DFT results

Compound & Space group & Method & Formation energy [eV/atom] \\
\hline
tetragonal NaLaTa$_2$O$_7$ & I$\bar{4}$m2 & DFT-r2SCAN & -3.18 \\